Calculated properties

double perovskite TiNd2MgO6 was studied in rigid-ion Morse (force field), where its bulk modulus equals 140 GPa.

Within vdW-DF2, NaF3 [R-3m, no. 166] is found to have a bulk modulus of 29 GPa.